- trirutile Ta$_{2}$NiO$_{6}$, Mn atom occupying a Ta lattice site, on 1 of 8 sublattice sites: r2SCAN-L largest local magnetic moment (spin contribution) 2.714 Bohr magnetons
- GdNbO4 in I41/a, (101) surface, 14.2 Å film: PBEsol largest local magnetic moment (spin contribution) 6.881 Bohr magnetons